DFT results

[r2SCAN] Fe3CoSi4 [P1], (10-1) surface: surface energy = 2.26 J/m²
[r2SCAN] TmGaF6 [Fm-3m]: energy of formation = -3.68 eV per atom
[r2SCAN] MgZn2O3 [Imm2], temperature: 300: lattice thermal conductivity along c at 300 K by the Boltzmann equation in r2SCAN = 33.02 W/(m K), rise in the lattice thermal conductivity in r2SCAN at 300 K with one isotope of each element = 7.8 %
[r2SCAN+rVV10] BeSeO4 [P3121]: density = 3.71 g/cm³, energy above competing phases = -57 meV/atom, cohesive energy = 4.46 eV/atom
[r2SCAN] SmNiGe3 [Cmmm]: phonon-limited resistivity at 300 K along the best direction in r2SCAN = 20.68 μΩ cm
[r2SCAN] MgZr4N6 [C2/c]: energy of formation = -1.71 eV per atom
[r2SCAN+rVV10] BeSnSb2 [P-4m2]: energy of formation = -0.01 eV per atom
[Boltzmann transport at a constant relaxation time (r2SCAN's bands fitted to HSE06's, with spin-orbit coupling)] Mg2Ni3O8 [P63mc], temperature: 600, bands: hse06, doping: 21: Seebeck coefficient with 10²¹ holes per cm³ at 600 K from the bands alone = 212 μV/K, conductivity mass with 10²¹ holes per cm³ at 600 K = 6.07 mₑ, complexity factor with 10²¹ holes per cm³ at 600 K = 0.8, peak power factor with holes at 600 K for 10 fs = 20.8 μW/(cm K²), peak power factor with holes at 600 K for 10 fs along the best axis = 26.4 μW/(cm K²), ratio of the best axis's peak power factor with holes at 600 K to the worst axis's at that doping = 2.7
[r2SCAN] Hf3BSe2 [P6_3/mmc]: resistivity at 300 K = 21.4 μΩ cm
[HSE06] InGeTe3 [P-31m]: calculated least direct gap = 1.30 eV
[r2SCAN] Hf8C4N3 [C2/m]: net moment = 0.00 μB per atom
[r2SCAN] K2BaSnSeS3 [Cc]: net moment = 0.00 μB per atom
[r2SCAN+rVV10] CaInSe2 [Fd-3m] (remark: the magnetic order is undecided): largest atomic moment = 0.16 μB, magnetisation = 0.06 T, size of the spin polarisation at Fermi level = 6 %, lead of parallel spins over the best other order = 2 meV per magnetic atom
[r2SCAN] InAlO3 [C2/m]: volume = 11.8 Å³ per atom
[r2SCANh] LiZnTaO4 [P4_322]: calculated band gap = 4.88 eV
[Boltzmann equation in r2SCAN] In5Ga2N7 [P31], temperature: 300: mean lattice thermal conductivity at 300 K by the Boltzmann equation in r2SCAN = 38.65 W/(m K), lattice thermal conductivity in its worst direction at 300 K by the Boltzmann equation in r2SCAN = 38.41 W/(m K), ratio of the best direction's lattice thermal conductivity to the worst's at 300 K by the Boltzmann equation in r2SCAN = 1.02, mean width of the phonons, as a share of their frequency, at 300 K by the Boltzmann equation in r2SCAN = 0.28 %, share of the lattice thermal conductivity that is tunnelling between modes at 300 K by the Boltzmann equation in r2SCAN = 0.61 %
[r2SCAN] RbNaMgBr3Cl [Pmc2_1]: net moment = 0.00 μB per atom
[r2SCAN] Bi6UO12 [R-3]: bulk modulus = 55 GPa
[Boltzmann equation in r2SCAN] Pt7AsS13 [P2/m], temperature: 300: mean lattice thermal conductivity at 300 K by the Boltzmann equation in r2SCAN = 44.87 W/(m K), mean width of the phonons, as a share of their frequency, in r2SCAN at 300 K = 0.2 %, share of the lattice thermal conductivity that is tunnelling between modes at 300 K by the Boltzmann equation in r2SCAN = 0.58 %
[r2SCAN] La4Nb4W5O27 [P4/mmm]: bulk modulus = 214 GPa
[HSE06] NaTlO2 [R-3m]: calculated band gap = 1.84 eV
[r2SCAN] WP [I4_1md]: bulk modulus = 256 GPa
[r2SCAN] Fe5Ni4Si18 [I4/mmm]: net moment = 0.00 μB per atom
[r2SCAN] OsPtAl2 [P4/mmm], (111) face: surface energy = 2.02 J/m²
[r2SCAN] Nd9Th [P4/m]: logarithmic mean energy of the phonons that couple in r2SCAN = 7.4 meV, London penetration depth without defects in r2SCAN = 74 nm, coherence length without defects in r2SCAN = 41 nm, spread of the superconducting gap over the Fermi surface in r2SCAN = 16 %, product of λ and the phonons' mean square energy in r2SCAN = 72 meV²
[r2SCAN, Reuss's bound at 300 K] HfTiTa2Al3 [P-6m2]: Reuss bulk modulus at 300 K by r2SCAN = 145.6 GPa
[r2SCAN with the coupling to phonons] SrCa3Al3Si5 [Pmm2]: Sommerfeld coefficient γ in r2SCAN = 18.34 mJ/(mol K²)
[PBEsol] Li2Ca6Sc4O11 [R-3m], wavelength: 555, thickness: 200: contrast of the reflectance between polarisations at 555 nm = 13 points
[phonons alone in r2SCAN, at 300 K] PdBe4B [R3m], spin-orbit: if heavy: phonon-limited resistivity at 300 K = 19.01 μΩ cm, mean free path of electrons at 300 K in r2SCAN, with any correction for spin-orbit coupling = 7.6 nm
[r2SCAN] Al2WO6 [P4_2/mnm]: bulk modulus = 241 GPa
[r2SCAN] LiZn2GaO4 [I-42m]: density = 5.00 g/cm³, energy above competing phases = 13 meV/atom, cohesive energy = 4.25 eV/atom
[r2SCAN] normal spinel Mg2SnO4: shear modulus = 73 GPa, Young's modulus = 190 GPa